First-principles data

crystal & case & method & remark & ΔE$_{TS}$ relative to the clean surface (gas-phase reference for both) [eV] \\
\hline
elementary step *Si$_{2}$Cl$_{6}$ → *SiCl$_{2}$SiCl$_{3}$ + *Cl on Si-terminated C54-TiSi$_{2}$(111) in the presence of 1.7 preadsorbed C$_{6}$H$_{6}$ per nm² & surface cell area 1.82 nm² & optB88-vdW//rev-vdW-DF2 & the same calculation in rev-vdW-DF2 missed its lab check on clean surfaces' barriers; the clean surface's cell may differ in width; it binds differently on the clean surface & -0.44 \\
surface reaction CH$_{3}$CH$_{2}$OH(ads) → CH$_{2}$CH$_{2}$OH(ads) + H(ads) on Cp-covered Mo(110) (2.3 Cp nm⁻²) & surface cell area 1.75 nm² & optB88-vdW//rev-vdW-DF2 & the same calculation in rev-vdW-DF2 missed its lab check on clean surfaces' barriers; the clean surface's cell may differ in width & 0.27 \\
SiH$_{3}$N(CH$_{3}$)$_{2}$* → SiH$_{2}$N(CH$_{3}$)$_{2}$* + H* on Ni/Si-terminated NiSi(111) with 2.6 preadsorbed PF$_{3}$ per nm² & surface cell area 1.16 nm² & rev-vdW-DF2 & this method missed its lab check on clean surfaces' barriers; the saddle has no imaginary mode on a rigid slab; the layer rearranges into a higher form than its reference, and a lower one may exist; it binds differently on the clean surface; the clean surface's value is doubtful & 0.38 \\
the reaction HCOOH* → HCO* + OH* on Ru(0001) precovered with 1.3 cod per nm² & 1.59 nm² cell, cod: 1,5-cyclooctadiene & optB88-vdW//rev-vdW-DF2 & the same calculation in rev-vdW-DF2 missed its lab check on clean surfaces' barriers; the clean surface's cell may differ in width & 0.05 \\
reaction Rh(acac)(cod)* → Rh(acac)* + cod* on Rh(111) precovered with 5.1 H per nm² & 1.57 nm² cell, acac: acetylacetonate, cod: 1,5-cyclooctadiene & RPBE//rev-vdW-DF2 & the clean surface's value is doubtful; only an estimate, as no saddle converged; it binds differently on the clean surface & -0.30 \\
AlH(CH$_{3}$)$_{2}$* → AlH(CH$_{3}$)* + CH$_{3}$* on the Al/Ni-terminated NiAl(110) surface with 1.2 iPr-dad nm⁻² preadsorbed & 1.64 nm² cell, iPr-dad: 1,4-diisopropyl-1,4-diazabutadiene & optB88-vdW//rev-vdW-DF2 & the same calculation in rev-vdW-DF2 missed its lab check on clean surfaces' barriers; the clean surface's cell may differ in width & 0.03 \\
dissociation of adsorbed C$_{2}$H$_{5}$ into adsorbed CH$_{3}$CH and H on the C-covered, Al-terminated Al$_{3}$Ti(110) surface (10.7 C nm⁻²) & surface cell area 1.4 nm² & r2SCAN+rVV10//rev-vdW-DF2 & the same calculation in rev-vdW-DF2 missed its lab check on clean surfaces' barriers; the layer has a lower arrangement that the search missed; the barrier may be too high, as the path starts above the reactants' lowest state; the surface itself rearranges; counts from the reactant's rearranged layer; the top may be too high, as its layer is in a higher form than the reactant's; may include a further rebuilding of the surface & -0.33 \\
reaction Co(acac)2* → Co(CH3C(O)CHC(CH2)O)(acac)* + H* on Si-terminated CoSi2(111) precovered with 5.4 Cl per nm² & 1.49 nm² cell, acac: acetylacetonate & rev-vdW-DF2 & this method missed its lab check on clean surfaces' barriers; it binds differently on the clean surface & -0.16 \\
SiH$_{2}$I$_{2}$* → SiH$_{2}$I* + I* on Si-terminated TaSi$_{2}$(10$\bar{1}$2) with 11.8 Si/nm² preadsorbed & surface cell area 1.53 nm² & rev-vdW-DF2 & this method missed its lab check on clean surfaces' barriers; it binds differently on the clean surface & 0.64 \\
the reaction SiH3CH3* → SiH2CH3* + H* on Si-terminated MnP-type RhSi(011) (axes b < a < c) precovered with 4.4 PF3 per nm² & 1.58 nm² cell & optB88-vdW//rev-vdW-DF2 & the same calculation in rev-vdW-DF2 missed its lab check on clean surfaces' barriers; it binds differently on the clean surface & 0.26 \\
dissociation of adsorbed SiCl$_{4}$ into adsorbed SiCl$_{3}$ and Cl on the N-covered, Si-terminated Mo$_{3}$Si(110) surface (11.8 N nm⁻²) & surface cell area 1.35 nm² & r2SCAN+rVV10//rev-vdW-DF2 & the same calculation in rev-vdW-DF2 missed its lab check on clean surfaces' barriers; the layer has a lower arrangement that the search missed; the surface itself rearranges; counts from the reactant's rearranged layer; may include a further rebuilding of the surface; the clean surface's value is doubtful & -0.05 \\
the reaction Ir(acac)(CO)2* → Ir(acac)(CO)* + CO* on Ir(111) precovered with 15.5 Zn per nm² & 1.61 nm² cell, acac: acetylacetonate & r2SCAN+rVV10//rev-vdW-DF2 & the same calculation in rev-vdW-DF2 missed its lab check on clean surfaces' barriers; it binds differently on the clean surface & 3.12 \\
reaction Ru(acac)2(CO)2* → Ru(CH3C(O)CC(CH3)O)(acac)(CO)2* + H* on Al-terminated RuAl(100) precovered with 14.9 Al per nm² & 1.61 nm² cell, acac: acetylacetonate & r2SCAN+rVV10//rev-vdW-DF2 & the same calculation in rev-vdW-DF2 missed its lab check on clean surfaces' barriers; the layer is metastable; the clean surface was searched harder than the layer; it binds differently on the clean surface & 2.91 \\
reaction NiCp(NO)* → Ni(cyclo[CCHCHCHCH])(NO)* + H* on Si-terminated NiSi2(111) precovered with 5.2 I per nm² & surface cell area 1.15 nm² & r2SCAN+rVV10//rev-vdW-DF2 & the same calculation in rev-vdW-DF2 missed its lab check on clean surfaces' barriers; it binds differently on the clean surface & 0.86 \\
reaction Al(CH$_{3}$)$_{3}$* → Al(CH$_{3}$)$_{2}$* + CH$_{3}$* on Al/Sc-terminated Al$_{3}$Sc(111) precovered with 8.6 CH$_{3}$ per nm² & surface cell area 1.16 nm² & r2SCAN+rVV10//rev-vdW-DF2 & the same calculation in rev-vdW-DF2 missed its lab check on clean surfaces' barriers; the barrier may be too high, as the path starts above the reactants' lowest state; it binds differently on the clean surface & 2.31 \\
surface reaction MoO$_{2}$Cl$_{2}$* → MoOCl$_{2}$* + O* on silicon-terminated tetragonal MoSi$_{2}$(112) precovered with 4.0 N(CH$_{3}$)$_{2}$/nm² & surface cell area 1.24 nm² & rev-vdW-DF2 & this method missed its lab check on clean surfaces' barriers; the surface itself rearranges & 0.19 \\
surface reaction SiH$_{3}$Cl* → SiH$_{3}$* + Cl* over CoSi(100) (Co/Si termination) at a Me-amd coverage of 3.2 per nm² & 1.56 nm² cell, Me-amd: N,N'-dimethylacetamidinate & r2SCAN+rVV10//rev-vdW-DF2 & the same calculation in rev-vdW-DF2 missed its lab check on clean surfaces' barriers; the layer has a lower arrangement that the search missed; the slab's lower magnetic state isn't used; the clean surface's cell may differ in width & 1.25 \\
reaction AlCl3* → AlCl2* + Cl* on Al-terminated γ-TiAl(110) precovered with 6.6 I per nm² & surface cell area 1.37 nm² & RPBE//rev-vdW-DF2 & the barrier may be far too high, as the path may not begin at the reactant's lowest pose; the surface itself rearranges; may include a further rebuilding of the surface; it binds differently on the clean surface & 2.03 \\
O loss from WOCl$_{4}$* to give WCl$_{4}$* and O* on the Si-terminated (112) facet of tetragonal-phase WSi$_{2}$ already carrying 7.2 H adatoms per nm² & surface cell area 1.24 nm² & rev-vdW-DF2 & this method missed its lab check on clean surfaces' barriers; the layer rearranges into a higher form than its reference, and a lower one may exist; the clean surface was searched harder than the layer; DFT didn't follow the whole path; it binds differently on the clean surface & 1.14 \\
the reaction Si3H8* → SiH3SiH2SiH2* + H* on Si-terminated IrSi(011) (axes b < a < c) precovered with 8.9 Cl per nm² & 1.57 nm² cell & RPBE//rev-vdW-DF2 & the saddle has no imaginary mode on a rigid slab; DFT didn't follow the whole path; it binds differently on the clean surface; the clean surface's value is doubtful & 1.01 \\
reaction SiH3N(CH3)2* → SiH2N(CH3)2* + H* on Si-terminated PtSi(011) (axes b < a < c) precovered with 3.8 N(CH3)2 per nm² & surface cell area 1.58 nm² & RPBE//rev-vdW-DF2 & it binds differently on the clean surface & 1.90 \\
reaction SiCl* → Cl* + Si* on Si-terminated NbSi2(10-12) precovered with 3.9 N per nm² & surface cell area 1.53 nm² & r2SCAN+rVV10//rev-vdW-DF2 & the same calculation in rev-vdW-DF2 missed its lab check on clean surfaces' barriers; the layer has a lower arrangement that the search missed; the surface itself rearranges; the search may have missed a lower arrangement of the layer & -0.13 \\
elementary step Ni(CH$_{2}$CHCH$_{2}$)$_{2}$(ads) → Ni(CH$_{2}$CHCH$_{2}$)(CH$_{2}$CCH$_{2}$)(ads) + H(ads) on Ni-terminated δ-Ni$_{2}$Si(100) (cell axes b < a < c) at Ni precoverage of 22.9 nm⁻² & surface cell area 1.05 nm² & optB88-vdW//rev-vdW-DF2 & the same calculation in rev-vdW-DF2 missed its lab check on clean surfaces' barriers; the program warned about an electronic state; the clean surface was searched harder than the layer; only an estimate, as no saddle converged; it binds differently on the clean surface & -0.66 \\
reaction H$_{2}$* + F* -> HF* + H* on aluminum/rhodium-terminated RhAl(110) precovered with 9.9 F/nm² & surface cell area 1.01 nm² & RPBE//rev-vdW-DF2 & the layer has a lower arrangement that the search missed; the barrier may be too high, as the path starts above the reactants' lowest state; the surface itself rearranges; the search may have missed a lower arrangement of the layer; may include a further rebuilding of the surface; only an estimate, as no saddle converged; the clean surface's value is doubtful; it binds differently on the clean surface & 0.49 \\